Calculated properties

## gaseous MoSn(tBu)2(C5H5)(Me)(CO)3, from the C2/c crystal, 4 f.u. per primitive cell
rev-vdW-DF2 results
dipole moment μ: 4.16 D
average Mo–C bond length: 2.215 Å
average Sn–C bond length: 2.227 Å
average Mo–Sn bond length: 2.920 Å

## initially clean β-Si3N4(10-10) surface after adsorption of 6.8 HBr molecules per nm², removal of one surface atom as SiBr4(g), 1.32 nm² slab cell
HSE06//r2SCAN+rVV10 results
remark: not checked against measurements; a rebuilt layer, which a real surface needn't reach; an upper bound
removal energy at the easiest site found, with any ligands taken from the surface: 0.94 eV

## monoclinic Hf0.5Zr0.5O2, space group P21/c, doped with erbium (6.25% of cation sites) and containing 1.56% compensating oxygen vacancies, on a (001) polar-phase template at -2% epitaxial strain, in its own energetically favored orientation, one Hf15Zr15Er2O63 quasirandom configuration
r2SCAN+rVV10 results
remark: not checked against measurements
energy relative to the polar orthorhombic Pca2_1 film: -14.5 meV per formula unit

## hydrogen interstitial (H_i) in amorphous In-Ga oxide with In:Ga = 1:1, 180-atom cell, configuration 5
HISS + transition-state theory with r2SCAN prefactors results
remark: a learned potential made the glass; the activation energy is too high, to judge by measurements
log10 of the Arrhenius prefactor of the diffusivity in cm²/s for charge +1 between 100 and 400 °C: -0.6

## thermal ALD of CuAl2 on Al/Cu-terminated θ-CuAl2(101) from Cu(acac)2, then AlH(CH3)2, doses: 10 Pa for 2 s then 100 Pa for 10 s, with 5 s purges, acac: acetylacetonate
a mean-field microkinetic model on RPBE//rev-vdW-DF2 (worse than guessing on published processes) results
remark: this model missed its lab check; growth from the precursor alone may be false; the precursor already loosens a ligand as it lands; the model has no sink for the precursor's carbon, so any that stays limits growth; saturation is unsure, as dense layers rebuild the surface; growth, off the film's composition, with solid Al2O3 favoured; the co-reactant alone keeps depositing its own metal; the cycles swing, perhaps falsely, and their mean is taken
net Al deposition per ALD cycle at 200 °C: 23 atoms/nm²
net Cu deposition per ALD cycle at 200 °C: 0.81 atoms/nm²

## 3-atom indium cluster on oxygen-covered W(110) (1/2 monolayer, three-fold hollows, 2×1), unreacted with the surface
PBEsol results
remark: the same calculation in r2SCAN+rVV10 missed its lab check
energy of the non-flat (heaped or upright) geometry referenced to the flat-lying geometry: 0.77 eV

## amorphous Ga-Zn-O with Ga:Zn = 1:2, O atom (neighbours Ga at 1.86 Å (which has 4 O), Ga at 1.91 Å (5 O), Zn at 1.94 Å (4 O)), defect-free, melt-quenched sample 6, broadened by 1 eV, energy scale aligned to the experimental peak of ZnO
r2SCAN with a full core hole results
remark: not checked against measurements; a learned potential made the glass
O K-edge XAS peak cross-section (1st of 2 peaks): 1.21 Mb
O K-edge XAS peak cross-section (peak 2 of 2): 0.96 Mb

## Al3Ru2 [I4/mmm], diffusion of interstitial He
PBEsol on rescaled r2SCAN geometries results
remark: not checked against measurements; reaching this path from the most stable site may cost more
E_m (3D diffusion, without ZPE): 1.11 eV
3D diffusion barrier with r2SCAN zero-point correction: 1.09 eV

## saddle point for the gas-phase Si(CH2CH3)2(CH3)2 + Zn(C2H5)2 → Si(CH2CH3)3(CH3) + Zn(C2H5)(CH3) ligand-exchange reaction, singlet reaction channel
ωB97X-D3(BJ) results
r(Zn–C) for the bond being formed: 2.09 Å
BO_Mayer(Zn–C) of the forming bond: 0.64

## hydroxylated (001) surface of anatase TiO2, bearing 4.7 terminal OH groups per square nanometre, reaction O-TiBr3* + H2O → O-TiBr2(OH)* + HBr (co-reactant's ligand exchange; following O-H* + TiBr4 → O-TiBr3* + HBr; the grafted Ti is bonded to one O and one OH of the surface), in-plane supercell area 1.28 nm²
RPBE//r2SCAN+rVV10 results
remark: not checked against measurements
E_ads of the unreacted molecule (negative = bound): 0.14 eV
reaction energy with both reactants and products at infinite separation: 0.21 eV
reaction energy ΔE, separated reactants → separated products, at the most favorable site found: 0.20 eV
reaction energy to the adsorbed product state, referenced to the separated reactants, before desorption: 0.51 eV
energy cost of desorbing the gaseous product from the surface: -0.30 eV

## FeF3(01-12) surface at its five-coordinated site, reaction Fe(acac)2* + F* → Fe vacancy + FeF(acac)2(g) at a top Fe atom (originally bonded to 5 F), 1.33 nm² slab cell
RPBE//r2SCAN+rVV10 results
remark: not checked against measurements; a state may be metastable; crowded by its periodic images
etch product desorption energy: -0.05 eV

## polar orthorhombic (Pca21) Hf0.5Zr0.5O2 with Ba on 3.12% of the cation sites and compensating vacancies on 1.56% of the O sites, clamped to the polar phase's (001) plane at 0% biaxial strain, in its own lowest orientation, one quasi-random Zr16Hf15BaO63 cell
r2SCAN+rVV10 results
effective coordination of O atoms: 3.3
average bond distance of O to its bonded neighbors: 2.136 Å

## baddeleyite (O2Zr), nearest-neighbor Ga_Zr–Ga_Zr pair, charge -1, spin 1/2, about C1 symmetry, nucleus: O with 1 Ga at 1.91 Å and 2 Zr at 2.10 to 2.13 Å, 2.77 Å from the atom with the most spin
HSE06 results
remark: this charge is never the stable one
atomic p spin population ρ_p (PAW sphere): 0.015 electrons

## a-BN with sp² hybridization, reaction B-N + H2S → B-SH + H-N of one molecule with one B-N bond, for one representative 1.42 Å B–N bond, attacked B coordinated by 3 N, leaving N by 3 B, at 102° and 115° to the breaking bond
r2SCAN+rVV10 results
remark: the glass is a bond-switching model; the attacked bond doesn't fully break
zero-point energy (ZPE) contribution to the transition state energy, referenced to the isolated molecule and the empty glass: 0.02 eV
ΔZPE of reaction (vs. free molecule + bare glass): 0.20 eV

## gas-phase ligand exchange between RhCl3 and BBr3 to form RhBrCl2 and BBr2Cl
ωB97M-V//ωB97X-D3(BJ) results
remark: not checked against measurements; a ground state's spin is unsure; a lower saddle may exist
relative enthalpy ΔH of the singlet TS in step 2 of 2 at 298 K (separated reactants as zero): -90.2 kJ mol⁻¹

## amorphous 2:1:3 indium-gallium-zinc oxide, O atom (bonded to 1 In and 3 Zn; 3.43 Å from the defect) at an O vacancy (charge 0; the missing O was bonded to 2 In and 2 Zn; nearest metals In at 1.6 Å, Zn at 1.8 Å, In at 2.3 Å, Zn at 2.5 Å and Zn at 3.4 Å)
r2SCAN results
remark: not checked against measurements; a learned potential made the glass; with the core hole its sign may differ
initial-state O 1s core-level binding energy shift relative to the O average in the defect-free film: 0.22 eV
ΔE_B(O 1s, initial state) with respect to the same site in the defect-free cell: 0.07 eV